Calculations on the Hf$_{3}$N (11-23) surface (R-3c, no. 167) with DFT (r2SCAN) (remark: on (11−23), next to Hf) yield a final-state energy for H$_{2}$O dissociation onto adjacent sites (r2SCAN) of -3.50 eV. With DFT (r2SCAN), we obtain for the (001) surface of Zr4Cu3 (I4/mmm) (remark: on the Zr side of (001), next to Zr) a final-state energy for H$_{2}$O dissociation onto adjacent sites (r2SCAN) of -3.37 eV. Calculations on the TiWNi$_{6}$ (0001) surface (P-6m2, no. 187) with DFT (r2SCAN) (remark: on the TiNi3 side of (0001), O next to Ti, H to Ni) yield a final-state energy for H$_{2}$O dissociation onto adjacent sites (r2SCAN) of -1.80 eV. With DFT (r2SCAN), we obtain for the Hf$_{8}$C$_{3}$N$_{2}$ (2 2 1) surface (C2/m, no. 12) (remark: on (221), next to Hf) a final-state energy for H$_{2}$O dissociation onto adjacent sites (r2SCAN) of -2.90 eV. With DFT (r2SCAN), we obtain for the HfZr$_{4}$N (1 0 0) surface (C2/c, no. 15) (remark: on (100), next to Zr) a final-state energy for H$_{2}$O dissociation onto adjacent sites (r2SCAN) of -3.50 eV. With DFT (r2SCAN), we obtain for the Pt$_{3}$Bi$_{4}$Te$_{2}$ (0001) surface (P31m, no. 157) (remark: on the Bi side of (0001), O next to Bi, H to Pt) a final-state energy for H$_{2}$O dissociation onto adjacent sites (r2SCAN) of 0.68 eV. Calculations on the SrCu$_{2}$Al$_{3}$ (0001) surface (P6/mmm, no. 191) with DFT (r2SCAN) (remark: on the SrCu2 side of (0001), O next to Cu and Sr, H to Cu) yield a final-state energy for H$_{2}$O dissociation onto adjacent sites (r2SCAN) of -1.76 eV. Calculations on the (001) surface of gamma-TiCu (P4/nmm) with DFT (r2SCAN) (remark: on (001), next to Cu and Ti) yield a final-state energy for H$_{2}$O dissociation onto adjacent sites (r2SCAN) of -1.76 eV.